DFT results

| Formula | Space group | System | Theory | Remark | Result |
|---|---|---|---|---|---|
| tetragonal (P42/nmc) ZrO2 with Ge on 12.5% of the cation sites, with the dopants filling adjacent cation planes in turn, normal to the polar phase's b axis | - | stress-free, Zr28Ge4O64 cell | HSE06 on r2SCAN+rVV10 geometries | the same calculation in r2SCAN+rVV10 missed its lab check; the monoclinic phase is strongly distorted | ΔE vs. monoclinic (P2_1/c) 12.5 meV per formula unit |
| single layer of SnS-type SnS | - | ε_armchair = +4%, zigzag axis fixed, relaxed from a polar configuration | r2SCAN+rVV10 | not checked against measurements | length of the shortest Sn–S bond at the 5-coordinated Sn site 2.57 Å; d_max(Sn–S) for 5-coordinated Sn 3.44 Å |
| β-Si3N4(0001) with 6.0 NH2 and 6.0 NH per nm² | - | N atom (in C6H19HfN4; bonded to 2 C and Hf; one of 2 alike) of the adsorbed product of the step N-Hf(NEtMe)3* + N2H4 → N-Hf(NEtMe)2(NHNH2)* + HNEtMe (earlier: Hf(NEtMe)4 binds at N-H and loses NEtMe as HNEtMe), coverage 0.67 per nm² | HSE06 ΔSCF on r2SCAN+rVV10 geometries | its lab check passed, but had no case like this; the product may have lower forms | N 1s BE (vs. E_vac of the adsorbate-free surface, one-point calibration to experiment) 401.23 eV; N 1s core-level shift with respect to the substrate line 0.80 eV |
| hexagonal BaCuBi | P63/mmc | relaxed using the r2SCAN functional | LAK | without dispersion, so weakly bound layers or chains may lie too far apart; its Fermi surface is small, so slight doping could change this greatly; it has a gap, or nearly one, in some functional, so may be no metal | ballistic conductance per unit area across the (0001) plane 0.00368 ×10¹⁵ S/m²; ballistic conductance per unit area across the (10-10) plane 0.00650 ×10¹⁵ S/m²; ballistic conductance per unit area across the (11-20) plane 0.00653 ×10¹⁵ S/m²; ballistic conductance per unit area across the (10-11) plane 0.00619 ×10¹⁵ S/m² |
| N2O adsorbed on Ru(0001) precovered with 1.3 hfac per nm² | - | 1.59 nm² cell, hfac: hexafluoroacetylacetonate | RPBE//rev-vdW-DF2 | the same calculation in rev-vdW-DF2 missed its lab check on clean surfaces; an adsorbed state may be short-lived; the clean surface's cell may differ in width | ΔΔE_ads vs. clean surface (positive = weaker binding) 0.10 eV |
| amorphous SiO2 with 4.1 Si-CH3 per nm² | - | reaction HfCl4 → HfCl3* + Cl* (opening one of the surface's Si-O bonds), 1.45 nm² cell | rev-vdW-DF2//r2SCAN+rVV10 | not checked against measurements; may include the release of crowding strain; one patch of a glass that a learned potential made; the slab may have a lower form | reaction energy from the separated reactants to the adsorbed products -1.31 eV |
| a shorted capacitor of tetragonal (P4mm) BaTiO3 (001) between SrO-ended SrRuO3(001) electrodes | - | 17 cation planes thick, ending in TiO2, cubic perovskite SrRuO3 strained to fit the film, abrupt single-domain model, with Zr in place of all the outermost cations at its top interface, at the top electrode | r2SCAN+rVV10 | this method missed its lab check; a band edge is near the Fermi level in r2SCAN+rVV10, so carriers may spill into the film; includes any change in the interface's bonding | Φ_n(P away from electrode) − Φ_n(P toward electrode) 0.20 eV; Φ_n(P away from electrode) − Φ_n(P toward electrode), scaled to a thick film 0.26 eV; effective screening length λ_eff 0.034 Å |
| cubic silicon carbide | F-43m | recoiling C atom, 35.7 eV PKA bonded to 4 Si, 184-atom supercell, 0 K, recoil along [-0.08 -1 -0.75], 33° from the direction to a bonded neighbor, impact parameter 0.5 Å relative to the C atom 3.0 Å ahead, single trajectory | r2SCAN molecular dynamics | - | number of C lattice sites left unoccupied 1; number of Si lattice sites left unoccupied 0.00; number of displaced atoms remaining (interstitial, off-site or antisite) 2; number of same-species replacements 0.00; final PKA distance d_final from its starting site 4.8 Å |
| the reaction Al(dmap)(CH3)2* → Al(dmap)(CH3)* + CH3* on Cu(111) | - | dmap: 1-dimethylamino-2-propoxide | rev-vdW-DF2 | this method missed its lab check | energy barrier for the surface reaction from the adsorbed initial state 0.52 eV; apparent activation barrier, referenced to the gas-phase reactant -0.43 eV |
| decomposition of surface-bound HCOO to surface-bound HCO and oxygen adatom on Ir(111) | - | - | r2SCAN+rVV10//rev-vdW-DF2 | the same calculation in rev-vdW-DF2 missed its lab check | energy barrier for the surface reaction from the adsorbed initial state 1.46 eV |
| reaction Rh(cyclo[CCHCHCHCH])(C2H4)2* → Rh(C2H4)2* + cyclo[CCHCHCHCH]* on Si-terminated MnP-type RhSi(011) (axes b < a < c) | - | - | rev-vdW-DF2 | the saddle has no imaginary mode on a rigid slab; the barrier may be too low, as DFT didn't follow the whole path | d_TS(Rh-C), breaking bond 2.72 Å; net charge on the adsorbate at the saddle point (Bader partitioning) -2.28 e; change in forward activation energy on including zero-point energy -0.05 eV |
| amorphous HfO2 with 6.7 OH/nm² | - | reaction C2F3O2* + H* → CF3COOH at a full inhibitor layer of CF3COOH (bound by CF3COOH + OH* → C2O2F3* + H2O; 4.2 per nm²), surface cell area 1.19 nm² | transition-state theory on optB88-vdW//r2SCAN+rVV10 | r2SCAN+rVV10 missed its lab check on layers' densities and losses; an upper limit; one patch of a glass that a learned potential made; the loss may only thin the layer | log10 of the site-normalised net rate (s⁻¹) at 150 °C, parallel reactions not considered -5.0; log10 of the site-normalised net rate (s⁻¹) at 250 °C, parallel reactions not considered -1.6; log10 of the site-normalised net rate (s⁻¹) at 350 °C, parallel reactions not considered 0.7; log10 of the site-normalised net rate (s⁻¹) at 450 °C, parallel reactions not considered 2.3 |